First-principles data

## Ga3BN2P2 (space group P-4m2)
HSE06 hybrid DFT results
average volume per atom: 13.4 Å3/atom